Computed values

crystal	space group	case	theory	remark	result	experiment
LiIn3	Pm-3m	on the lattice of YIn3	PET-OMAD-S (machine-learned potential)	-	G_VRH 10.76 GPa; VRH-averaged elastic modulus E 28.95 GPa; stiffness matrix element C11 46.43 GPa; stiffness matrix element C12 23.55 GPa; stiffness matrix element C44 10.33 GPa; ν_H 0.345	-
zinc-blende CdSe	F-43m	+2% biaxial strain in the (001) plane	PBEsol0	-	calculated band-gap energy 1.72 eV	unstrained CdSe (sphalerite, F-43m): band gap 1.7 eV (300 K, direct)
SnSiC2	P3m1	-	PBE	-	directionally averaged hole effective mass (harmonic mean) 0.517 mₑ	-
MnS2	Pnnm	+0.75% uniaxial strain along [100]	PBE	-	magnetic moment 0.00 μB/atom	-
CuPt-ordered In2PAs	-	-	PET-MAD-S 1.6 (machine-learned potential)	-	mean atomic volume 27.0 Å^3/atom	-
InGaAl2N4	Pmm2	-	LDA	-	mean atomic volume 11.6 Å^3/atom	-
NbW2MoS8	Pmm2	+1% biaxial strain in the (010) plane	PBE	-	calculated band-gap energy 0.00 eV	-
Ga2AlNSb2	I-4m2	+2% biaxial strain in the (110) plane	PBE	-	density of states N(E) averaged over approximately E_F ± 0.2 eV 0.353 states/eV per atom; strain energy per atom 3.893 meV/atom; average in-plane normal stress (+ tensile, − compressive) 1.348 GPa	-
YNdO3	P3m1	-	MACE-MPA-0 (machine-learned potential)	-	frequency of the lowest Γ-point optical mode (negative values denote imaginary frequencies) 111.9 cm⁻¹	-
BaTaO3	P4/mmm	at 4 GPa	LDA	-	density of states N(E) averaged over approximately E_F ± 0.2 eV 0.234 states/eV per atom	-
TiFe5Co6	P2/m	-	LDA	doubtful	density of states N(E) averaged over approximately E_F ± 0.4 eV 1.071 states/eV per atom; spin polarisation in the vicinity of the Fermi level -49.08 %	-
Mo6NiS8	R-3	-	PBEsol	doubtful	density of states N(E) averaged over approximately E_F ± 0.4 eV 0.674 states/eV per atom; spin polarisation in the vicinity of the Fermi level -15.72 %	-